First-principles data

When a manganese atom occupying a gallium lattice site in monoclinic InGaZnO4 (IGZO) [P2/m, #10] (Ga and Zn ordered in rows, charge +1, spin 3/2, about Cs symmetry, nucleus: In with 6 O at 2.13 to 2.26 Å, 3.62 Å from the atom with the most spin, mean of 2 alike) is calculated with PBEsol on HSE06 geometries (remark: the sign means little, as η is near 1), the quadrupole coupling eQVzz/h of ¹¹⁵In is -155 MHz.

When Rh2As [Fm-3m] (averaged over orientations, single crystal with fully diffuse surfaces) is calculated with PBEsol + a Boltzmann size-effect model (remark: not checked against measurements; its bulk resistivity comes from a calculation that missed its lab check), the thin-film resistivity at 295 K (5 nm thick) is 13.0 μΩ cm, the thin-film resistivity at 295 K (10 nm thick) is 8.98 μΩ cm, the thin-film resistivity at 295 K (20 nm thick) is 6.71 μΩ cm and the thin-film resistivity at 295 K (50 nm thick) is 5.24 μΩ cm.

We ran ωB97M-V//ωB97X-D3(BJ) on the gas-phase dissociative electron attachment e⁻ + Zn(OSiMe3)2 → Zn(OSiMe3) + OSiMe3⁻ (remark: not checked against measurements) and found that its thermochemical threshold energy at 0 K is 1.53 eV.

When Hf(NEtMe)4 adsorbed on W(110), with half a layer of O in threefold hollows (2×1) (coverage 0.59 per nm², intact) is calculated with r2SCAN+rVV10 (remark: not checked against measurements; partly dissociated, with a bond stretched by over 18%; at best metastable, as a reacted form is lower in r2SCAN+rVV10), the adsorption energy (negative if bound) is -2.63 eV.

When an adlayer of atomic C on Si-terminated NiSi2(111) (1.15 nm² cell) is calculated with rev-vdW-DF2 (remark: not checked against measurements; the surface itself rearranges), the mean formation energy per adsorbate (8.7 per nm², against CH4(g) and H2(g)) is 2.41 eV, the mean formation energy per adsorbate (9.5 per nm², against CH4(g) and H2(g)) is 2.42 eV and the mean formation energy per adsorbate (10.4 per nm², against CH4(g) and H2(g)) is 2.47 eV.

We ran ωB97M-V/SMD//B3LYP-D4 on the second intermediate in the aqueous cleavage of the Si-N bond of Si(NHSiH3)(NH2)2-NH2 (a cluster model of silicon nitride) by water (3 further explicit waters, in pure water, associative path; at this point: adduct) and found that its Si-N Wiberg bond order (bond to the leaving group) is 0.41, its intrinsic atomic orbital charge on the central Si is 1.74 e, its intrinsic atomic orbital charge on the leaving N is -0.76 e and its Si-O Wiberg bond order (new bond) is 0.76.

When the gas-phase ion-pair formation e⁻ + ZrCpH3 → ZrH3⁺ + Cp⁻ + e⁻ is calculated with CCSD(T)//ωB97X-D3(BJ) (remark: not checked against measurements), the thermochemical threshold energy at 0 K is 10.43 eV.

We ran r2SCAN-D4//ωB97X-D3(BJ) on the ion-pair process e⁻ + Co(CO)2(NO)(PH3) → [Co(CO)(NO)(PH3)]⁻ + [CO]⁺ + e⁻ (gas phase) (remark: not checked against measurements) and found that its thermochemical threshold energy at 0 K is 14.47 eV.